First-principles data

HSE12 predicts that C2 Co3 Fe1 Mn2 Sc2 (space group No. 69) has a density of states within about 0.4 eV of the Fermi level of 0.140 states/eV per atom, a spin polarisation near the Fermi level of 30.83 % and a largest spin moment on one atom of 3.259 μB.

r2SCAN meta-GGA gives the (11-20) surface of Sc2AsSb (space group R-3m) (5.9 Å film) a mean distance to the nearest neighbour of 2.762 Å, a distance between the film's outermost nuclei of 4.540 Å and a shortest distance between two atoms of 2.668 Å.

SOGGA gives the (11-20) surface of YPd2Si (space group P63/mmc) (10.6 Å film) a density of states within about 0.2 eV of the Fermi level of 0.581 states/eV per atom.

r²SCAN+SOC gives the (10-10) surface of Hf2Fe3Sn (space group P63/mmc) (8.8 Å film) (remark: doubtful: it includes the strain energy of another functional's geometry) a surface energy of 2.43 J/m².

PET-OMAD-S (machine-learned potential) gives Bi1 In3 Se1 (space group No. 11) a formation energy of -0.13 eV per atom.

DFT-LDA predicts that a neutral Po-site vacancy in Po2 Rb2 Zn1 (space group No. 72) (relative to the pure elements, supercell of 30 atoms) (remark: doubtful: it includes the strain energy of another functional's geometry) has a formation energy of 2.24 eV.

r2SCAN meta-GGA gives L21 HfNi<sub>2</sub>Ga(110) (thickness t = 4.2 Å) a mean distance to the nearest neighbour of 2.470 Å, a distance between the film's outermost nuclei of 2.300 Å and a shortest distance between two atoms of 2.457 Å.

MACE-MPA-0 (machine-learned potential) gives Ca6 Hf1 O8 (space group No. 225) a bulk modulus of 103 GPa.

HSE06 hybrid DFT predicts that Ga1 Pd1 Zr2(110) (space group No. 123) (thickness t = 10.7 Å) has a theoretical band gap of 0.00 eV.

r2SCAN meta-GGA gives substitutional Mn on the Cu site in Cu1 Ga1 Ta4 (space group No. 97) (sublattice concentration 1/4) a substitution energy of 0.46 eV.

DFT (PBEsol) gives substitutional Ti on the Hf site (4-fold site) in C1 Hf3 N2 Nb1 (space group No. 107) (sublattice concentration 1/15) a density of states within about 0.4 eV of the Fermi level of 0.423 states/eV per atom.

SOGGA11 predicts that Bi2 Ga2 Sn1 (space group No. 139) has a density of states within about 0.4 eV of the Fermi level of 0.525 states/eV per atom.

DFT (PBEsol) predicts that a neutral Ge-site vacancy in Ge1 Hf1 N4 Si1 (space group No. 24) (supercell size: 28 atoms) (remark: doubtful: the cell, or its vacuum, may be too small for this result) has a net spin moment of the cell of 1.99 μB and a largest spin moment on one atom of 0.362 μB.

DFT (PBEsol) gives a neutral Ir-on-Pt antisite defect (site 2 of 3) in Ge4 Ir1 Pt3 (space group No. 6) (relative to the pure elements, supercell of 32 atoms) a formation energy of 0.21 eV.

HSE06 hybrid DFT predicts that substitutional N on the C site in C2 Mg1 Zr3 (space group No. 194) (sublattice concentration 1/12) has a density of states within about 0.4 eV of the Fermi level of 0.398 states/eV per atom.

HSE06 hybrid DFT predicts that a neutral Ir interstitial in Ca3 Ir2 Si4 (space group No. 12) (supercell size: 27 atoms) has a density of states within about 0.4 eV of the Fermi level of 0.283 states/eV per atom.